Calculated properties

[r2SCAN+rVV10] adsorbed HI on bare Ir(111), coverage 0.98 per nm², reacted: split into I (on Ir) and H (on Ir), 1 I-H bond opened (remark: this method missed its lab check; other products may be lower): energy of reactive adsorption from the gas phase, negative for exothermic adsorption = -2.66 eV
[HSE06-D3//r2SCAN+rVV10] SOCl2 adsorbed on Cl-terminated Si(100)-(2×1) with one Cl per dimer atom, coverage 0.85 per nm², reacted: split into SCl2 (unbound) and O (on Si), 1 S-O bond opened (remark: not checked against measurements; other products may be lower): energy of reactive adsorption from the gas phase, negative for exothermic adsorption = -2.66 eV
[r2SCAN+rVV10] CF2 adsorbate on θ-TaN(0001) with 100% NH occupancy of the next N layer sites, coverage 1.12 per nm², reacted: CHF2 (with H from the surface, on N) (remark: not checked against measurements; an idealized termination; other products may be lower): energy of reactive adsorption from the gas phase, negative for exothermic adsorption = -3.35 eV
[vdW-DF2] adsorbed SiCl2 on bare Rh(111), coverage 1.01 per nm², reacted: split into SiCl (on Rh) and Cl (on Rh), 1 Si-Cl bond opened (remark: the same calculation in r2SCAN+rVV10 missed its lab check; other products may be lower): energy of reactive adsorption from the gas phase, negative for exothermic adsorption = -2.85 eV
[rev-vdW-DF2//r2SCAN+rVV10] NF3 adsorbed at the bare (0001) face of α-Al2O3, coverage 0.73 per nm², reacted: split into NO (with O from the surface, unbound) and 3 × F (on Al), 3 F-N bonds opened (remark: not checked against measurements; other products may be lower): energy of reactive adsorption from the gas phase, negative for exothermic adsorption = -6.61 eV
[r2SCAN+rVV10] GaMe3 adsorbed on bare bixbyite In2O3(111), coverage 0.56 per nm², reacted: split into GaC2H6 (on O) and CH3 (on O), 1 Ga-C bond opened (remark: not checked against measurements; electrons probably enter the slab's conduction band, so it's sensitive to the cell and method; other products may be lower): energy of reactive adsorption from the gas phase, negative for exothermic adsorption = -2.08 eV
[RPBE-D3//r2SCAN+rVV10] MeSO3H adsorbed on hydroxylated monoclinic ZrO2(-111), with 4.5 bridging OH per nm², coverage 0.75 per nm², reacted: split into CH3SO3 (on Zr) and H (on O), 1 O-H bond opened (remark: not checked against measurements; other products may be lower): energy of reactive adsorption from the gas phase, negative for exothermic adsorption = -2.29 eV
[RPBE-D3//r2SCAN+rVV10] Al(NMe2)3 adsorbed on hydroxylated anatase TiO2(001), with 4.7 terminal OH per nm², coverage 0.78 per nm², reacted: AlC6H20N3 (with H2 from the surface, on O) (remark: not checked against measurements; the real surface's reconstruction is left out; counts from the monomer, though the vapour can be largely dimers; other products may be lower): energy of reactive adsorption from the gas phase, negative for exothermic adsorption = -3.35 eV